crystal	space group	system	method	remark	result
AlN	-	interstitial aluminum (Alᵢ), net magnetization 1 μB (q = 0), 0 μB (q = -1), metastable geometry for q = 0	r2SCAN meta-GGA	such values missed their lab check	Franck–Condon energy EFC in final charge state 0, from the ground-state geometry of initial charge state -1 0.99 eV; mean number of phonons emitted (Huang–Rhys factor) on relaxing in charge state 0 from the charge -1 geometry 33; effective phonon energy ħΩ in charge state 0, along the 0/-1 configuration coordinate 25 meV; Franck–Condon energy EFC in final charge state -1, from the ground-state geometry of initial charge state 0 0.89 eV; mean number of phonons emitted (Huang–Rhys factor) on relaxing in charge state -1 from the charge 0 geometry 28; effective phonon energy ħΩ in charge state -1, along the 0/-1 configuration coordinate 26 meV
reaction Ir(C2H4)2(Cp)* → Ir(C2H4)2* + (Cp)* on Ir(111) precovered with 7.4 O per nm²	-	periodic surface cell of 1.61 square nanometres	RPBE//rev-vdW-DF2	the barrier may be far too high, as the path may not begin at the reactant's lowest pose; DFT didn't follow the whole path; the reactant is unbound in this method, so this means little	energy barrier for the surface reaction from the adsorbed initial state 1.63 eV
clean Mo(110) + 7.2 F/nm²	-	recoil ejection of F from the surface, topmost F, bonded to 3 Mo atoms of the slab, initial velocity along the outward normal, 0.84 nm² supercell, T = 0 K	r2SCAN molecular dynamics	this method missed its lab check on differences between elements' cohesive energies; the fragment may still share charge with the slab where its flight was stopped; may be off, as the trajectory didn't conserve energy well; from the kinematics of one elastic head-on hit from behind, so not a sputtering threshold	minimum He projectile energy E_min for the threshold recoil 9.69 eV; minimum Ne projectile energy E_min for the threshold recoil 5.58 eV; minimum Ar projectile energy E_min for the threshold recoil 6.38 eV; minimum Kr projectile energy E_min for the threshold recoil 9.25 eV; minimum Xe projectile energy E_min for the threshold recoil 12.6 eV; electron energy Ee required to produce the threshold recoil in a head-on elastic collision 46.2 keV
TiSi	Pnma	Co migration by the interstitial mechanism, axes b < c < a	r2SCAN meta-GGA	-	Bader charge on Co at the saddle point -1.20 e; magnetic moment of Co at the transition state 0 μB; saddle-point relaxation volume 15.2 Å^3; shortest Co–Ti separation in the transition-state geometry 2.01 Å; shortest Co–Si separation in the transition-state geometry 2.14 Å
Si–N bond breaking mediated by two HF in the SiCN model compound Si(CH₃)₃-NHSiH₃ in water	-	with 3 extra water molecules treated explicitly, 1 mol L⁻¹ preassembled etchant, via an associative pathway	PBE0-D3(BJ)/SMD//B3LYP-D4	this method missed its lab check; the change with temperature is unreliable; ωB97M-V's Si-N barriers are far below those from measured etch rates	lg(k/s⁻¹) per bond from Eyring theory at 80 °C and c(preassociated etchant) = 1 mol/L 5.5
clean m-HfO₂(1̄11)	-	I atom (bonded to Hf, and to Hf of the surface; I-Hf 2.93 Å, I-surface Hf 3.18 Å) of intact adsorbed HfI4, adsorbate coverage of 0.76 per nm²	r2SCAN ΔSCF on r2SCAN+rVV10 geometries	not checked against measurements	I 3d5/2 XPS chemical shift referenced to the I atom bonded to Hf in the free HfI₄ molecule -2.11 eV; initial-state component of the I 3d5/2 binding energy shift with respect to I bound to Hf in gaseous HfI₄ -1.07 eV; final-state contribution to the I 3d5/2 core-level shift relative to I bonded to Hf in gas-phase HfI₄ -1.04 eV
Ge at the coincidence interface of Ru(0001) with Ta-terminated WC-type TaN(0001)	-	one solute atom per 1.01 nm², matched at 16:13 surface cells, rotated by 13.9°, TaN strained by 2.2% and 2.2%	r2SCAN meta-GGA	not checked against measurements; an idealized interface, with no sites tried inside the TaN	energy change on moving the solute from a substitutional site in bulk Ru to the most stable segregation site -0.67 eV
bare Pt(111) surface	-	ordered monolayer of the phosphonic acid C4H11O3P (R-PO(OH)2 → RPO3* + H2, R = butyl), 3.75 × 10¹⁴ molecules/cm², 1 per cell	rev-vdW-DF2	this kind of calculation missed its lab check	monolayer thickness (top atom of the uncoated surface to top atom of the molecules, excluding H) 6.6 Å
short-circuited Pt(110)/HfO₂(100)/Pt(110) capacitor with a tetragonal (P42/nmc) film	-	8 cation planes thick, clamped to the polar phase's lattice, pseudocubic indices, fourfold axis in the plane along the polar phase's long axis, fcc Pt strained to fit the film, abrupt single-domain model, at the wider of its two interfaces	r2SCAN+rVV10	not checked against measurements; the electrode is strained by up to 6.2%; the film didn't stay uniform, so its phase and any polarization are only the starting ones; an electrode reconstructed; the film reconstructed here	O(film)–Pt(electrode) contacts per unit interface area 7.6 per nm²; min. contact length (film O to electrode Pt) 2.03 Å; average O–Pt contact length (O in the film, Pt in the electrode) 2.07 Å; Hf(film)–Pt(electrode) contacts per unit interface area 15.3 per nm²; min. contact length (film Hf to electrode Pt) 2.74 Å; average Hf–Pt contact length (Hf in the film, Pt in the electrode) 3.13 Å
amorphous Ga-Zn oxide (Ga:Zn = 5:1)	-	O atom (bonded to 2 Ga and 2 Zn; 2.81 Å from the defect) at an O vacancy (charge 0; the missing O was bonded to 3 Ga; nearest metals Ga at 1.5 Å, Ga at 1.6 Å, Ga at 2.3 Å, Ga at 3.4 Å and Ga at 3.4 Å)	r2SCAN meta-GGA	such values missed their lab check; a learned potential made the glass; the sign means little, as η is near 1	¹⁷O quadrupolar coupling constant C_Q -1.82 MHz; η (EFG) 0.90
W_Si at the CoSi₂(111)/Ru(0001) coincidence interface (Si-terminated CoSi₂)	-	1 solute per 0.86 nm², 7:13 surface unit cell match, twist angle 5.2°, Ru strain 2% and 2%	r2SCAN meta-GGA	not checked against measurements; an idealized interface, with no sites tried inside the Ru	E_seg at the most stable segregation site, relative to a substitutional site in bulk CoSi₂ (negative if bound) 0.00 eV
InGaZnO₄	P2/m	fluorine–fluorine defect pair (Fᵢ–F_O), cation-ordered model, O sublattice site surrounded by 2 Ga + 2 Zn at 1.99 Å on average, spin moment 2 μB at charge +2 and 1 μB at charge +1, higher-energy local minimum at charge +1	HSE06 hybrid DFT	such energies were too low in their lab check	vertical emission energy for radiative electron capture at charge state +2 1.66 eV; vertical photoionization energy for hole emission from charge state +2 1.36 eV